Simulation summary

| Compound | Space group | System | Functional | Remark | Result |
|---|---|---|---|---|---|
| transition state of the gas-phase protolysis SiH(N(CH3)2)3 + CH3OH → Si(N(CH3)2)3(OCH3) + H2 | - | singlet path | ωB97X-D3(BJ) | - | magnitude of the imaginary frequency 900 cm-1; Si-H distance (additional bond between the two reactants) 1.95 Å; Si-H Mayer bond order (additional bond between the two reactants) 0.16; total Hirshfeld charge on the first reactant's atoms -0.11 e |
| a shorted capacitor of polar (Pca21) Hf0.5Zr0.5O2 (001) between W(110) electrodes | - | 8 cation planes thick, ordered alloy, bcc W strained to fit the film, abrupt single-domain model, polarization counted from cubic fluorite, with Hf in place of all the outermost cations at its top interface, polarized toward the top interface, planes counted from the interface that the polarization points away from | r2SCAN+rVV10 | not checked against measurements | density of states at the Fermi level in cation plane 7 0.0090 per eV per cation; density of states at the Fermi level in cation plane 8 0.26 per eV per cation |
| gas-phase ligand exchange AlH(CH3)2 + Si(CH3)3(N(CH3)2) → Al(N(CH3)2)(CH3)2 + SiH(CH3)3 | - | - | ωB97X-D3(BJ) | - | activation entropy at 298 K and 1 bar (from separated reactants, singlet path) -217.1 J/(mol K); zero-point contribution to the activation enthalpy (from separated reactants, singlet path) 14.8 kJ/mol |
| 3-atom indium cluster on oxygen-covered W(110) (1/2 monolayer, three-fold hollows, 2×1) | - | unreacted with the surface | PBEsol | the same calculation in r2SCAN+rVV10 missed its lab check | energy of the heaped or upright form less the flat-lying form 0.77 eV |
| free-standing (111) slab of polar orthorhombic (Pca21) Hf0.5Zr0.5O2 with 10 cation layers | - | polar axis c, Hf and Zr in alternate planes, with 4 H2O taken up on each face and 1 × (H⁺ taken off on the positive face and H⁺ added on the negative face) per 45 Å² cell | r2SCAN+rVV10 | not checked against measurements | change from the bulk in the spacing between cation layers 7 and 8 (counted from the polarization's positive face) 0.0 %; change from the bulk in the spacing between cation layers 8 and 9 (counted from the polarization's positive face) -0.1 %; change from the bulk in the spacing between cation layers 9 and 10 (counted from the polarization's positive face) -0.3 % |
| elementary step CH2NCH2* → CH2NCH* + H* on the Al/Cu-terminated η2-CuAl(001) surface, with cell axes ordered b < c < a | - | - | optB88-vdW//rev-vdW-DF2 | not checked against measurements | reaction energy (each species adsorbed separately) 0.43 eV |
| m-zirconia | - | fluorine–fluorine complex (F_O–F_i), charge -1, spin 1/2, on the O site with 3 Zr at a mean 2.09 Å, about C1 symmetry, nucleus: Zr with 6 O at 2.03 to 2.30 Å and 1 F at 2.34 Å, 3.42 Å from the atom with the most spin | r2SCAN on HSE06 geometries | hardly checked against measurements for such a metal; the orbital term is left out, and may be large; the isotropic part lacks core polarization; in a test radical the isotropic part was over 25% off the all-electron value | axial ⁹¹Zr hyperfine coupling b (A∥ = a + 2b) -1.09 MHz |
| IrSi (iridium monosilicide) | #62 | MnP-type structure, axes b < a < c, in tension along [010], other stresses relaxed | r2SCAN | - | transverse strain (perpendicular to the load and to [100], at 1% tensile strain) -0.5 %; transverse strain (perpendicular to the load and to [100], at 2.5% tensile strain) -1.2 %; transverse strain (perpendicular to the load and to [100], at 5% tensile strain) -2.3 %; transverse strain (perpendicular to the load and to [100], at 7.5% tensile strain) -3.4 %; transverse strain (perpendicular to the load and to [100], at 10% tensile strain) -4.5 %; transverse strain (perpendicular to the load and to [100], at 12.5% tensile strain) -5.7 % |
| AlP (aluminum phosphide) | #216 | F interstitial at the P-core 30° Shockley partial dislocation, Burgers vector 1/6⟨112⟩, line along ⟨110⟩, glide plane (111), core structure: glide set, with its core atoms paired along the line, one defect per 15.5 Å of line | r2SCAN | this method missed its lab check in Si; includes the potential of a charged line, which depends on the cell | binding energy to the dislocation (positive if they attract, Fermi level 1.04 eV above the valence band) 1.38 eV; binding energy to the dislocation (positive if they attract, Fermi level 1.38 eV above the valence band) 1.38 eV |
| a-In-Ga-O (cation ratio In:Ga = 1:5) | - | O atom (bonded to 3 Ga; 2.51 Å from the defect) at an O vacancy holding two H (charge +2; as one H on metal and a hydroxyl; the missing O was bonded to 1 In and 2 Ga; nearest metals Ga at 1.8 Å, Ga at 1.9 Å, In at 2.3 Å, Ga at 3.1 Å and Ga at 3.3 Å) | r2SCAN | such values missed their lab check; a learned potential made the glass | quadrupole coupling C_Q of ¹⁷O 3.60 MHz; field-gradient asymmetry η 0.40 |
| MgO (magnesium oxide) | #225 | cadmium at the magnesium position, charge +1, spin 1/2, about D2h symmetry, nucleus: Mg with 6 O at 2.06 to 2.15 Å, 2.15 Å from the atom with the most spin, mean of 4 alike | r2SCAN on HSE06 geometries | the isotropic part lacks core polarization | isotropic ²⁵Mg hyperfine coupling a 1.02 MHz; axial ²⁵Mg hyperfine coupling b (A∥ = a + 2b) 0.05 MHz |
| NiAl (nickel monoaluminide) | #221 | O at a vacancy of Ni near Ni on Al's site | RPBE + defect scattering theory | not checked against measurements | residual resistivity in the dilute limit 15.5 μΩ cm per at.% |
| wurtzite aluminum nitride | - | germanium–sulfur complex (Ge_Al–S_N), charge -1, spin 1/2, about Cs symmetry, nucleus: Al with 4 N at 1.89 to 1.92 Å and 1 Ge at 2.58 Å, 2.58 Å from the atom with the most spin, mean of 2 alike | r2SCAN on HSE06 geometries | the isotropic part lacks core polarization | isotropic ²⁷Al hyperfine coupling a 4.32 MHz; axial ²⁷Al hyperfine coupling b (A∥ = a + 2b) 5.86 MHz |
| diamond cubic Si | Fd-3m | S on Si's site next to interstitial C, charge +1, Cs symmetry, local vibrational mode: the highest of 2 | PBEsol at r2SCAN's lattice | - | harmonic wavenumber (64-site cell, one k-point) 858 cm-1 |
| the reaction SiHCl3* → SiHCl2* + Cl* on Co/Si-terminated CoSi(100) precovered with 0.6 iPr-dad per nm² | - | 1.56 nm² cell, iPr-dad: 1,4-diisopropyl-1,4-diazabutadiene | r2SCAN+rVV10//rev-vdW-DF2 | not checked against measurements; the energy of spin polarization is rev-vdW-DF2's; the slab's lower magnetic state isn't used | reaction energy (each species adsorbed separately) -0.44 eV |
| Si3H8* + I* → SiH3SiH2SiH2* + HI* at the Si-terminated (110) facet of Mo3Si with 5.9 I per nm² already preadsorbed | - | 1.35 nm² cell | RPBE//rev-vdW-DF2 | not checked against measurements; it may split as it lands | reaction energy (each species adsorbed separately) 0.62 eV |
| Mn diffusion along the coherent interface of Cu(111) with two sheets of h-BN | - | matched at 1:1 surface cells, rotated by 0°, BN strained by 0.7% and 0.7% | r2SCAN+rVV10 | the same calculation in r2SCAN missed its lab check; an idealized interface | segregation energy from its most stable site in bulk Cu (negative if bound) -0.09 eV |
| a-Ga-Zn-O (cation ratio Ga:Zn = 1:5) | - | O atom (bonded to 1 Ga and 2 Zn; 2.85 Å from the defect) at interstitial H (charge -1; as H on metal; nearest metals Zn at 1.5 Å, Zn at 2.0 Å, Zn at 2.7 Å, Zn at 2.8 Å and Zn at 3.0 Å) | LAK on r2SCAN geometries | such values missed their lab check; a learned potential made the glass; usually not the lowest form at this charge | quadrupole coupling C_Q of ¹⁷O 4.91 MHz |
| rutile TiO2 with 1 Ti replaced by In and 1 by V in a supercell of 16 formula units | - | lowest arrangement found, stress-free, space group Cm, the ideal rutile cell's axes a ≤ b | PBEsol | not checked against measurements; the cell is polar, so this may be a frozen ferroelectric's response; undoped rutile TiO2 comes out much too soft; includes local shifts around the defects | ionic polarization from formal charges 17.6 μC/cm² |
| a-In-Ga-O (cation ratio In:Ga = 2:1) | - | O atom (bonded to 4 In; 2.89 Å from the defect) at interstitial H (charge -1; as a hydroxyl; nearest metals In at 2.4 Å, Ga at 2.4 Å, In at 2.6 Å, In at 2.6 Å and In at 3.1 Å) | LAK on r2SCAN geometries | such values missed their lab check; a learned potential made the glass; metals trap two of the electrons, and in HSE06 such forms are almost never as stable as charge +1; includes a lasting rearrangement of the glass; the sign means little, as η is near 1 | quadrupole coupling C_Q of ¹⁷O 2.73 MHz |
| N2 adsorbed on an Ir(111) slab already carrying 2.5 Me-amd per nm² | - | 1.61 nm² cell, Me-amd: N,N'-dimethylacetamidinate | r2SCAN+rVV10//rev-vdW-DF2 | the same calculation in rev-vdW-DF2 missed its lab check on clean surfaces; the clean surface's cell may differ in width | change in adsorption energy from the clean surface (positive if weaker) 0.06 eV |
| gaseous Rh(hfac) | - | name: (hexafluoroacetylacetonato)rhodium | B2GP-PLYP-D3(BJ)//ωB97X-D3(BJ) | not checked against measurements; a ground state's spin is unsure; this method's vertical and adiabatic electronic energies are in an impossible order, so at least one is poor | adiabatic electron affinity 1.41 eV |
| acetylacetonate species Zn(C2H5)(acac) adsorbed on the (111) face of platinum | - | acac: acetylacetonate | optB88-vdW//rev-vdW-DF2 | the same calculation in rev-vdW-DF2 missed its lab check; a bond is so stretched that an adsorbate may be little more than its pieces; a pose with a barely broken bond is lower; some starts fell apart, so it may be short-lived | adsorption energy (negative if bound) -2.47 eV; formation energy (against Zn(s), CH4(g), H2O(g) and H2(g)) 4.31 eV |
| a-InGaZnO (In:Ga:Zn = 2:1:3) | - | O atom (bonded to 1 Ga and 3 Zn; 3.93 Å from the defect) at interstitial H (charge +1; as a hydroxyl; nearest metals Zn at 2.6 Å, Ga at 2.8 Å, In at 2.8 Å, In at 2.8 Å and Ga at 2.9 Å) | r2SCAN | not checked against measurements; a learned potential made the glass; includes a lasting rearrangement of the glass; without the cell's charged background, about 0.2 eV higher per unit of positive charge; with the core hole its sign may differ | initial-state O 1s binding-energy shift (relative to its element's mean in the defect-free film) -0.12 eV; initial-state O 1s binding-energy shift (relative to the same atom without the defect) 0.01 eV |
| bixbyite indium oxide | #206 | osmium at the indium position, charge +1, spin 1, on the In site with 6 O at a mean 2.18 Å, about Ci symmetry, nucleus: Os with 6 O at 1.99 to 2.05 Å, part of the defect and with the most spin | HSE06 | transition-metal guests' couplings missed their lab check; much of the isotropic part may be the PAW potential's error; the PAW potential made test molecules' isotropic parts too large; the orbital term is left out, and may be large; the isotropic part lacks core polarization; in a test radical the isotropic part was over 25% off the all-electron value | principal ¹⁸⁹Os hyperfine value (smallest in size) -251 MHz; principal ¹⁸⁹Os hyperfine value (middle in size) -365 MHz; principal ¹⁸⁹Os hyperfine value (largest in size) -379 MHz |
| an extra Li atom in amorphous Ru50Zr50 | - | relaxed from the largest voids, mean over sites | r2SCAN | a learned potential made the glass | Bader charge of Li (at the easiest hop's saddle) 0.81 e; Bader volume of Li (at the easiest hop's saddle) 3.1 Å³; magnetic moment of Li (at the easiest hop's saddle) 0 μB; distance from Li to its nearest atom (at the easiest hop's saddle) 2.41 Å |
| a-InGaZnO (In:Ga:Zn = 2:3:1) | - | Ga atom (with a share of the trapped electrons; neighbours O at 1.85, 1.95 and 2.01 Å; nearest metal In at 2.55 Å; 2.34 Å from the defect) at an O vacancy holding one H (charge -1; as H on metal; the missing O was bonded to 2 In, 1 Ga and 1 Zn; nearest metals In at 1.7 Å, Zn at 2.2 Å, Ga at 2.3 Å, In at 3.1 Å and Ga at 3.4 Å) | HSE06 on r2SCAN geometries | such values missed their lab check; a learned potential made the glass; it may ionize in a larger cell; metals trap two of the electrons, and in HSE06 such forms are almost never as stable as charge +1 | quadrupole coupling C_Q of ⁷¹Ga -28.0 MHz; field-gradient asymmetry η 0.41 |
| loss of one H atom from adsorbed HfH(NH)F to the Hf/N-terminated HfN(100) surface, leaving Hf(NH)F* and H* | - | - | optB88-vdW//rev-vdW-DF2 | the same calculation in rev-vdW-DF2 missed its lab check | activation barrier from the adsorbed reactant 0.80 eV |
| gas-phase reaction Ru(C2H5)Cp(CO)2 + SiCl(OSiH3)3 → Ru(C2H5)Cl(CO)2 + Si(OSiH3)3(cyclo[CHCHCHCHCH]) | - | second reactant: a molecular model of a chloride; surface modeled: silica | PBE0-D3(BJ)//ωB97X-D3(BJ) | not checked against measurements | reaction enthalpy at 298 K 159.6 kJ/mol |
| OH-terminated monoclinic HfO2(001) (7.6 bridging OH nm⁻²) | - | band of the O-H stretch of hydrogen-bonded OH bonded to two Hf (the lower in wavenumber of 2 such; one mode per cell) at the reacting site after the step O-H* + MoO2Cl2 → O-MoO2Cl* + HCl, 1.1 nm² cell | r2SCAN+rVV10 | such values missed their lab check in r2SCAN+rVV10; the product may have lower forms | harmonic wavenumber 3025 cm-1; harmonic wavenumber with D in place of H 2206 cm-1 |
| diffusion of the pair of substitutional S and a vacancy on Al sites along the Σ5 (310)[001] symmetric tilt grain boundary in CsCl-type RuAl | - | - | PBEsol | not checked against measurements; the defect's lowest form includes an antisite, and might come apart; not relaxed in its magnetic state; a lower path may exist | migration barrier in the easiest direction minus the bulk's -1.37 eV; migration barrier in the easiest direction minus the bulk's, plus the segregation energy -3.67 eV |
| the gas-phase protolysis NbCl5 + HBr → NbBrCl4 + HCl | - | - | PW6B95-D3(BJ)//ωB97X-D3(BJ) | the same calculation in ωB97M-V missed its lab check on activation energies | activation enthalpy at 298 K (from separated reactants, singlet path) 15.0 kJ/mol |